First-principles data

atomic H adsorbed as a layer on the Al- and Ru-terminated (110) face of RuAl, 10.5 H atoms/nm²; RPBE on rescaled rev-vdW-DF2 geometries (remark: the same calculation in rev-vdW-DF2 missed its lab check on pure metals); mean adsorption energy per H atom relative to gaseous ½ H2, negative if exothermic -0.53 eV
layer of atomic H on the Si-terminated MnP-type RhSi(011) surface, axes b < a < c, 10.1 H atoms/nm²; rev-vdW-DF2 (remark: this method missed its lab check on pure metals); mean adsorption energy per H atom relative to gaseous ½ H2, negative if exothermic -0.33 eV
atomic H adlayer on the stepped Rh(211) surface, 9.9 H atoms/nm²; BEEF-vdW on rescaled rev-vdW-DF2 geometries (remark: the same calculation in rev-vdW-DF2 missed its lab check on pure metals); mean adsorption energy per H atom relative to gaseous ½ H2, negative if exothermic -0.30 eV